First-principles data

We ran r²SCAN+rVV10 with PBEsol's Born charges and ε∞ on perovskite SrTiO3 with 2 La for Sr and 2 Al for Ti in 8 formula units (one quasi-random cell, stress-free, space group Amm2, pseudocubic axes a ≤ b ≤ c, single domain at 0 K and fixed strain) (remark: this method missed its lab check; a very soft mode makes the permittivity uncertain along one axis; functionals disagree on whether it's polar; omits the quantum motion that keeps real SrTiO3 non-polar) and found that its mean static permittivity is 233, its static permittivity along a is 484, its static permittivity along b is 107 and its static permittivity along c is 107.
When Pca2₁ ZrO₂ with 3.12% Sr on cation sites, compensated by vacancies on 1.56% of O sites ((001) epitaxial film, +2% biaxial strain, alloy modeled by one Zr₃₁SrO₆₃ SQS) is calculated with LDA (remark: not checked against measurements), the mean static permittivity (at fixed strain) is 26.9, the static permittivity normal to the film (at fixed strain) is 28.2, the mean optical permittivity is 5.43, the static permittivity along the long axis a (at fixed strain) is 23.0, the static permittivity along b (at fixed strain) is 29.7 and the static permittivity along the polar axis c (at fixed strain) is 28.2.
When tetragonal (P42/nmc) HfO₂ with Si on 6.25% of the cation sites, the dopants occupying adjacent cation planes in turn, normal to the b axis of the polar phase (Hf₃₀Si₂O₆₄ supercell, cell shape and volume relaxed to zero stress) is calculated with r²SCAN+rVV10 (remark: this method missed its lab check; functionals disagree widely), the mean static permittivity (at fixed strain) is 51.9, the lowest principal static permittivity (at fixed strain) is 20.7, the middle principal static permittivity (at fixed strain) is 50.8 and the highest principal static permittivity (at fixed strain) is 84.0.
We ran PBEsol on BaZrO₃ perovskite ((110) film at -2% biaxial strain, space group Imma, pseudocubic axes a ≤ b, single domain at 0 K and fixed strain) (remark: not checked against measurements) and found that its mean static permittivity is 44.2, its static permittivity normal to the film is 46.1, its static permittivity along a is 47.7, its static permittivity along b is 48.0 and its static permittivity along c is 36.9.
When monoclinic (P21/c) HfO2 with Pr on 12.5% of the cation sites and compensating vacancies on 3.12% of the O sites (stress-free, one quasi-random Hf28Pr4O62 cell) is calculated with r²SCAN+rVV10, the mean static permittivity (at fixed strain) is 17.9, the lowest principal static permittivity (at fixed strain) is 15.4, the middle principal static permittivity (at fixed strain) is 18.5 and the highest principal static permittivity (at fixed strain) is 19.9.
We ran r²SCAN on Si-doped monoclinic ZrO₂ (P21/c) with 3.12% of cation sites doped and uncompensated O vacancies on 1.56% of O sites (fully relaxed Zr₃₁SiO₆₃ supercell, one special quasi-random structure) (remark: not checked against measurements) and found that its mean static permittivity (at fixed strain) is 19.5, its mean optical permittivity is 4.97, its lowest principal static permittivity (at fixed strain) is 16.3, its middle principal static permittivity (at fixed strain) is 20.0 and its highest principal static permittivity (at fixed strain) is 22.2.
We ran LDA on perovskite SrTiO₃:Ca (4 Ca_Sr per 8 f.u.) (one quasi-random cell, (001) film at +1% biaxial strain, space group Pm, pseudocubic axes a ≤ b, single domain at 0 K and fixed strain) (remark: the same calculation in r2SCAN+rVV10 missed its lab check; the perovskite cell's tilts and polarity may come from its cation order; for one orientation of the dopants; the cell is polar, so this may be a frozen ferroelectric's response; omits the quantum motion that keeps real SrTiO3 non-polar) and found that its mean static permittivity is 97.7, its static permittivity normal to the film is 83.4, its static permittivity along a is 40.9, its static permittivity along b is 169 and its static permittivity along c is 83.4.
We ran r²SCAN on t-Hf₀.₅Zr₀.₅O₂:Ga (P42/nmc) with 12.5% Ga on the cation sublattice and 3.12% charge-compensating V_O on the O sublattice (epitaxial constraint: polar phase (111), biaxial strain 0%, orientation of lowest energy for this phase, 1 SQS, Hf₁₄Zr₁₄Ga₄O₆₂) (remark: the same calculation in r2SCAN+rVV10 missed its lab check; the tetragonal cell is distorted, and is tetragonal only on average; linear only in small fields) and found that its mean static permittivity (at fixed strain) is 28.2, its static permittivity normal to the film (at fixed strain, with its fourfold axis at about 55° to the film's normal) is 26.2, its lowest principal static permittivity (at fixed strain) is 21.2, its middle principal static permittivity (at fixed strain) is 29.4 and its highest principal static permittivity (at fixed strain) is 34.0.
When Pca2₁ Hf₀.₅Zr₀.₅O₂ with 6.25% Gd on cation sites, compensated by vacancies on 1.56% of O sites ((001) epitaxial film, -3% biaxial strain, alloy modeled by one Hf₁₅Zr₁₅Gd₂O₆₃ SQS) is calculated with r²SCAN (remark: not checked against measurements), the mean static permittivity (at fixed strain) is 22.0, the static permittivity normal to the film (at fixed strain) is 25.3, the mean optical permittivity is 4.84, the static permittivity along the long axis a (at fixed strain) is 18.7, the static permittivity along b (at fixed strain) is 22.0 and the static permittivity along the polar axis c (at fixed strain) is 25.3.
We ran PBEsol on monoclinic (P21/c) HfO₂ with Nb on 12.5% of cation sites and N on 6.25% of anion sites (fully relaxed Hf₂₈Nb₄O₆₀N₄ supercell, one special quasi-random structure) and found that its mean static permittivity (at fixed strain) is 20.6, its lowest principal static permittivity (at fixed strain) is 16.3, its middle principal static permittivity (at fixed strain) is 22.1 and its highest principal static permittivity (at fixed strain) is 23.3.
When monoclinic ZrO₂, space group P21/c, doped with magnesium (9.38% of cation sites) and containing 4.69% compensating oxygen vacancies (fully relaxed Zr₂₉Mg₃O₆₁ supercell, one special quasi-random structure) is calculated with r²SCAN+rVV10, the mean static permittivity (at fixed strain) is 18.5, the lowest principal static permittivity (at fixed strain) is 16.3, the middle principal static permittivity (at fixed strain) is 18.7 and the highest principal static permittivity (at fixed strain) is 20.4.
We ran PBEsol on TiO₂:La (rutile, 2 La_Ti + 1 V_O in 8 f.u.) (most stable configuration found, fully relaxed cell, P1 symmetry, parent rutile axes a ≤ b, monodomain response at 0 K and fixed strain) (remark: the same calculation in r2SCAN+rVV10 missed its lab check; the rutile cell is probably only metastable; the rutile cell is partly reconstructed; undoped rutile TiO2 comes out much too soft) and found that its mean static permittivity is 27.2, its static permittivity along a is 23.6, its static permittivity along b is 24.3 and its static permittivity along c is 33.6.
We ran LDA on monoclinic (P21/c) ZrO2 with Ca on 3.12% of the cation sites and Ta on 6.25% of the cation sites (stress-free, one quasi-random Zr29Ta2CaO64 cell) and found that its mean static permittivity (at fixed strain) is 19.8, its lowest principal static permittivity (at fixed strain) is 16.0, its middle principal static permittivity (at fixed strain) is 20.8 and its highest principal static permittivity (at fixed strain) is 22.7.
When tetragonal (P42/nmc) HfO₂ co-doped with 6.25 at.% Gd and 6.25 at.% Nb (cation basis) (fully relaxed Hf₂₈Gd₂Nb₂O₆₄ supercell, one special quasi-random structure) is calculated with PBEsol (remark: the same calculation in r2SCAN+rVV10 missed its lab check; the tetragonal cell is distorted, and is tetragonal only on average; linear only in small fields), the mean static permittivity (at fixed strain) is 40.5, the lowest principal static permittivity (at fixed strain) is 21.8, the middle principal static permittivity (at fixed strain) is 48.4 and the highest principal static permittivity (at fixed strain) is 51.3.
When a perovskite superlattice with SrTiO₃ and CaTiO₃ layered parallel to the (111) plane (1 and 3 cation planes in turn, stress-free, space group P21, pseudocubic axes a ≤ b ≤ c, single domain at 0 K and fixed strain) is calculated with r²SCAN+rVV10 with PBEsol's Born charges and ε∞ (remark: this method missed its lab check; functionals disagree on how polar it is; the cell is polar, so this may be a frozen ferroelectric's response; omits the quantum motion that keeps real SrTiO3 non-polar), the mean static permittivity is 329, the static permittivity normal to the layers is 385, the static permittivity along a is 404, the static permittivity along b is 292 and the static permittivity along c is 292.
When monoclinic (P21/c) Hf₀.₅Zr₀.₅O₂ with Gd on 3.12% and Sc on 3.12% of cation sites and compensating vacancies on 1.56% of O sites (fully relaxed Hf₁₅Zr₁₅GdScO₆₃ supercell, one special quasi-random structure) is calculated with LDA, the mean static permittivity (at fixed strain) is 18.2, the lowest principal static permittivity (at fixed strain) is 15.1, the middle principal static permittivity (at fixed strain) is 18.9 and the highest principal static permittivity (at fixed strain) is 20.6.
We ran LDA on Sc,F-codoped t-ZrO₂ (P42/nmc) with 6.25% Sc on the cation sublattice and 3.12% F on the anion sublattice (fully relaxed Zr₃₀Sc₂O₆₂F₂ supercell, one special quasi-random structure) (remark: the same calculation in r2SCAN+rVV10 missed its lab check) and found that its mean static permittivity (at fixed strain) is 40.6, its lowest principal static permittivity (at fixed strain) is 20.4, its middle principal static permittivity (at fixed strain) is 48.5 and its highest principal static permittivity (at fixed strain) is 53.0.
We ran PBEsol on monoclinic Hf₀.₅Zr₀.₅O₂, space group P21/c, doped with zinc (3.12% of cation sites) and containing 1.56% compensating oxygen vacancies (fully relaxed Zr₁₆Hf₁₅ZnO₆₃ supercell, one special quasi-random structure) and found that its mean static permittivity (at fixed strain) is 19.3, its lowest principal static permittivity (at fixed strain) is 16.1, its middle principal static permittivity (at fixed strain) is 20.1 and its highest principal static permittivity (at fixed strain) is 21.7.
When Ti-doped polar orthorhombic ZrO₂ (Pca2₁) with Ti on 6.25% of cation sites ((001) epitaxial film, -1% biaxial strain, alloy modeled by one Zr₃₀Ti₂O₆₄ SQS) is calculated with PBEsol (remark: not checked against measurements), the mean static permittivity (at fixed strain) is 27.5, the static permittivity normal to the film (at fixed strain) is 29.1, the mean optical permittivity is 5.66, the static permittivity along the long axis a (at fixed strain) is 23.5, the static permittivity along b (at fixed strain) is 29.9 and the static permittivity along the polar axis c (at fixed strain) is 29.1.
We ran r²SCAN+rVV10 on monoclinic Hf₀.₅Zr₀.₅O₂ (P21/c) alloyed with Si at 6.25% of the metal sites (epitaxial constraint: polar phase (111), biaxial strain +1%, orientation of lowest energy for this phase, 1 SQS, Hf₁₅Zr₁₅Si₂O₆₄) (remark: not checked against measurements; the monoclinic phase is strongly distorted) and found that its mean static permittivity (at fixed strain) is 27.0, its static permittivity normal to the film (at fixed strain, with its long axis at about 55° to the film's normal, its twofold axis at about 55° to the film's normal and the normal within its acute angle) is 22.8, its mean optical permittivity is 4.64, its lowest principal static permittivity (at fixed strain) is 17.8, its middle principal static permittivity (at fixed strain) is 25.7 and its highest principal static permittivity (at fixed strain) is 37.4.
We ran r²SCAN+rVV10 on monoclinic HfO₂ (P21/c) alloyed with Ti at 6.25% of the metal sites (epitaxial constraint: polar phase (111), biaxial strain -3%, orientation of lowest energy for this phase, 1 SQS, Hf₃₀Ti₂O₆₄) (remark: not checked against measurements; the monoclinic phase is strongly distorted) and found that its mean static permittivity (at fixed strain) is 21.2, its static permittivity normal to the film (at fixed strain, with its long axis at about 55° to the film's normal, its twofold axis at about 55° to the film's normal and the normal within its acute angle) is 19.5, its mean optical permittivity is 4.68, its lowest principal static permittivity (at fixed strain) is 14.9, its middle principal static permittivity (at fixed strain) is 20.0 and its highest principal static permittivity (at fixed strain) is 28.7.
When Pca2₁ HfO₂ with 9.38% Sr on cation sites, compensated by vacancies on 4.69% of O sites (fully relaxed Hf₂₉Sr₃O₆₁ supercell, one special quasi-random structure) is calculated with HSE06 (remark: the polar phase is strongly distorted), the mean static permittivity (at fixed strain) is 35.1, the static permittivity along the long axis a (at fixed strain) is 23.8, the static permittivity along b (at fixed strain) is 32.8 and the static permittivity along the polar axis c (at fixed strain) is 48.7.
We ran r²SCAN on Al/V co-substituted ZrO₂ (monoclinic, P21/c) with cation fractions of 9.38% and 9.38%, respectively (fully relaxed Zr₂₆Al₃V₃O₆₄ supercell, one special quasi-random structure) and found that its mean static permittivity (at fixed strain) is 21.6, its lowest principal static permittivity (at fixed strain) is 17.0, its middle principal static permittivity (at fixed strain) is 22.9 and its highest principal static permittivity (at fixed strain) is 24.9.
We ran PBEsol on SrSnO₃ perovskite ((001)-oriented film under -3% biaxial strain, space group I4/mcm, pseudocubic axes with a ≤ b, single domain, 0 K, constant strain) (remark: not checked against measurements; its symmetry isn't settled) and found that its mean static permittivity is 17.3, its static permittivity normal to the film is 17.8, its static permittivity along a is 17.1, its static permittivity along b is 17.1 and its static permittivity along c is 17.8.
When tetragonal (P42/nmc) HfO2 with In on 6.25% of the cation sites and compensating vacancies on 1.56% of the O sites (stress-free, one quasi-random Hf30In2O63 cell) is calculated with PBEsol (remark: the same calculation in r2SCAN+rVV10 missed its lab check; the tetragonal cell is distorted, and is tetragonal only on average), the mean static permittivity (at fixed strain) is 31.2, the lowest principal static permittivity (at fixed strain) is 20.2, the middle principal static permittivity (at fixed strain) is 35.4 and the highest principal static permittivity (at fixed strain) is 38.1.
When Si-doped t-ZrO₂ (P42/nmc, 6.25% Si on cation sites) (epitaxial constraint: polar phase (001), biaxial strain +1%, orientation of lowest energy for this phase, 1 SQS, Zr₃₀Si₂O₆₄) is calculated with r²SCAN+rVV10 (remark: this method missed its lab check; the tetragonal cell is distorted, and is tetragonal only on average), the mean static permittivity (at fixed strain) is 37.1, the static permittivity normal to the film (at fixed strain, with its fourfold axis in the film's plane) is 44.9, the lowest principal static permittivity (at fixed strain) is 19.7, the middle principal static permittivity (at fixed strain) is 31.8 and the highest principal static permittivity (at fixed strain) is 59.9.
We ran LDA on tetragonal (P42/nmc) HfO₂ co-doped with La on 12.5% and Ti on 6.25% of the cation sites, with compensating vacancies on 3.12% of the O sites (fully relaxed Hf₂₆La₄Ti₂O₆₂ supercell, one special quasi-random structure) (remark: the same calculation in r2SCAN+rVV10 missed its lab check; the tetragonal cell is distorted, and is tetragonal only on average) and found that its mean static permittivity (at fixed strain) is 28.8, its lowest principal static permittivity (at fixed strain) is 24.3, its middle principal static permittivity (at fixed strain) is 26.0 and its highest principal static permittivity (at fixed strain) is 36.3.
When tetragonal (P42/nmc) Hf0.5Zr0.5O2 with Lu on 6.25% of the cation sites and compensating vacancies on 1.56% of the O sites (clamped to the polar phase's (111) plane at -2% biaxial strain, in its own lowest orientation, one quasi-random Hf15Zr15Lu2O63 cell) is calculated with r²SCAN+rVV10 (remark: this method missed its lab check; the tetragonal cell is distorted, and is tetragonal only on average), the mean static permittivity (at fixed strain) is 32.7, the static permittivity normal to the film (at fixed strain, with its fourfold axis at about 55° to the film's normal) is 36.6, the lowest principal static permittivity (at fixed strain) is 19.5, the middle principal static permittivity (at fixed strain) is 34.8 and the highest principal static permittivity (at fixed strain) is 43.8.
When TiO₂:Dy (rutile, 2 Dy_Ti + 1 V_O in 12 f.u.) (most stable configuration found, fully relaxed cell, P1 symmetry, parent rutile axes a ≤ b, monodomain response at 0 K and fixed strain) is calculated with r²SCAN+rVV10 with PBEsol's Born charges and ε∞ (remark: this method missed its lab check; the rutile cell is partly reconstructed; the rutile cell can't hold a distortion that may lower it; functionals disagree over twofold along one direction; the cell is polar, so this may be a frozen ferroelectric's response; undoped rutile TiO2 comes out much too soft), the mean static permittivity is 46.2, the static permittivity along a is 39.8, the static permittivity along b is 45.5 and the static permittivity along c is 53.5.
We ran PBEsol on monoclinic HfO₂, space group P21/c, doped with nickel (6.25% of cation sites) and containing 3.12% compensating oxygen vacancies (fully relaxed Hf₃₀Ni₂O₆₂ supercell, one special quasi-random structure) and found that its mean static permittivity (at fixed strain) is 17.6, its lowest principal static permittivity (at fixed strain) is 14.9, its middle principal static permittivity (at fixed strain) is 18.3 and its highest principal static permittivity (at fixed strain) is 19.5.
When a (001) superlattice of rutile TiO2 and GeO2 (3 and 3 cation planes in turn, stress-free, space group Amm2, the ideal rutile cell's axes a ≤ b, single domain at 0 K and fixed strain) is calculated with PBEsol (remark: the same calculation in r2SCAN+rVV10 missed its lab check; the cell is polar, so this may be a frozen ferroelectric's response; undoped rutile TiO2 comes out much too soft), the mean static permittivity is 40.3, the static permittivity normal to the layers is 26.8, the static permittivity along a is 47.0, the static permittivity along b is 47.0 and the static permittivity along c is 26.8.
We ran r²SCAN on Pca2₁ HfO₂ with 6.25% In on cation sites, compensated by vacancies on 1.56% of O sites ((001) epitaxial film, -2% biaxial strain, alloy modeled by one Hf₃₀In₂O₆₃ SQS) (remark: not checked against measurements) and found that its mean static permittivity (at fixed strain) is 19.8, its static permittivity normal to the film (at fixed strain) is 21.3, its mean optical permittivity is 4.68, its static permittivity along the long axis a (at fixed strain) is 17.5, its static permittivity along b (at fixed strain) is 20.5 and its static permittivity along the polar axis c (at fixed strain) is 21.3.